Simulation summary

We ran r2SCAN on Al<sub>4</sub>Cu<sub>2</sub>IrRu in P3m1, No. 156 and found that its calculated band gap is 0.00 eV.

When YTi2Rh3 in P4/mmm is calculated with MS-B86bl, the calculated band gap is 0.00 eV.